Simulation summary

[DFT-HSE06] AgPd [P-6m2], (11-20) slab, film 8.4 angstroms in thickness (remark: doubtful: it includes the strain energy of another functional's geometry): surface energy = 1.23 J/m2
[DFT-HSE06] AuPd [Pmma], (100) slab, film 9.3 angstroms in thickness (remark: doubtful: the k-mesh, or the interpolation on it, may be too coarse): work function = 5.31 eV
[DFT-PBEsol] MnAu5In [P4/mmm], neutral In vacancy, 28-atom cell: density of states within about 0.4 eV of the Fermi level = 0.442 states/eV per atom, net spin moment of the cell = 17.62 μB, largest spin moment on one atom = 4.142 μB
[DFT-HSE06] Ga2LaNiRu [P4/nmm], (100) slab, film 6.5 angstroms in thickness: calculated band gap = 0.00 eV
[PET-OMat-S (machine-learned potential)] Mg2Pd3Sn2 [R3m], (11-20) surface, 11.2 Å film: surface energy = 0.84 J/m2
[DFT-PBEsol] 2H-copper aluminum oxide, Se-on-Al substitution, 1 out of 8 (remark: doubtful): calculated widest gap near the Fermi level = 1.265 eV
[DFT-r2SCAN] As2LaPd7 [I4/mmm], (100) slab, film 8.3 angstroms in thickness: mean distance to the nearest neighbour = 2.565 Å, distance between the film's outermost nuclei = 6.725 Å, shortest distance between two atoms = 2.452 Å
[DFT-PBEsol] F4LiV [Cmmm], neutral vanadium vacancy defect, 24-atom supercell, referenced to the pure elements: formation energy = 5.05 eV
[DFT-HSE06] Ag2Se3Si [P21/c], (010) slab, film 6.9 angstroms in thickness: electron affinity = 3.65 eV
[SCAN] Al3PtTa2 [R-3m], neutral Pt vacancy defect, 24-atom supercell, referenced to the pure elements (remark: doubtful: it includes the strain energy of another functional's geometry): formation energy = 4.10 eV
[DFT-HSE06] Ni2Zr2Ge3 [Cmcm], (010) surface, 8.5 Å film: work function = 4.27 eV
[DFT-r2SCAN] Au3Pd8, slab model of the (100) surface, slab thickness ca. 8 Å, Miller indices {510} in the underlying cubic lattice, Ag substitution at the outermost Pd positions: calculated band gap = 0.00 eV